TPSS run on Mg₂SSe (100) surface [Pmmn, No. 59], 5.6 Å film finished: IP = 4.65 eV
MACE-MPA-0 (machine-learned potential) run on Au2Ag2SnBi [I4mm], neutral Sn-on-Bi antisite, 30-atom cell, from the pure elements finished: defect formation enthalpy ΔHf = -0.19 eV
r2SCAN meta-GGA run on CoNi₃Ag₂Al₆ [I4mm, No. 107] finished: bulk modulus B0 = 144 GPa
r2SCAN meta-GGA run on germanium disulphide [P4₂/nmc, No. 137] finished: computed largest spacing between adjacent energy levels near the Fermi level = 1.544 eV, computed energy gap between occupied and unoccupied states = 1.544 eV [experiment: GeS2 (phase not stated): band gap = 3.4 eV]
PBEsol+SOC run on Mg₂NiO₃ [P3̄m1, No. 164] finished: magnetization M = 0.33 μ_B/atom
rVV10 run on AuSb₂F₁₂ [P1̄, No. 2], neutral F vacancy (site 4 of 6), 30-atom cell (remark: doubtful: the average over energy may be far from the value at the Fermi level itself, and can even change the other way) finished: density of states N(E) averaged over approximately EF ± 0.4 eV = 0.212 states/eV per atom
AK13 run on CuB2SnO6 [P-1], neutral O vacancy (site 2 of 3), 30-atom cell finished: total spin magnetic moment of the cell = 1 Bohr magnetons, maximum local spin moment = 0.490 Bohr magnetons
r2SCAN-L run on CoNiCuAl₂ [P3m1, No. 156], neutral Co self-interstitial, 30-atom cell, from the pure elements finished: defect formation enthalpy ΔHf = -1.18 eV